Computed values

| Formula | Space group | Theory | Remark | Formation energy [eV per atom] | experiment |
|---|---|---|---|---|---|
| ordered Zr0.4Ti0.6N | Immm | r²SCAN+SOC | doubtful: it includes the strain energy of another functional's geometry | -1.88 | - |
| CuAg3 | P4/nmm | r²SCAN+D3(BJ)-ATM | - | 0.05 | - |
| Al3ZnPt4 | I4/mmm | r²SCAN+SOC | doubtful: it includes the strain energy of another functional's geometry | -0.88 | - |
| AgBaSeF | P4/nmm | DFT-PBEsol | - | -2.07 | - |
| CoFeCaC2 | I-4m2 | r²SCAN+rVV10 | doubtful: it includes the strain energy of another functional's geometry | -0.06 | - |
| Mg5Se2S2Te | Cm | DFT (r2SCAN) | - | -1.40 | - |
| Pt2NbSe2STe3 | Cm | PET-OMAD-S (machine-learned potential) | doubtful: it includes the strain energy of another functional's geometry | -0.41 | - |
| BiCo3La3 | P63/m | SevenNet-l3i5 (machine-learned potential) | - | -0.43 | - |
| V2O3 | C2/m | DFT-PBEsol | - | -2.33 | V2O3 (R-3c): formation enthalpy -1226.7 kJ/mol |
| La4Hf2TiO12 | R-3 | hybrid DFT (HSE06) | - | -3.64 | - |
| Zn2PCl | I-42d | PBEsol+D3(BJ) | - | -0.46 | - |
| MgZr2Rh | P4mm | WC | doubtful: it includes the strain energy of another functional's geometry | -0.40 | - |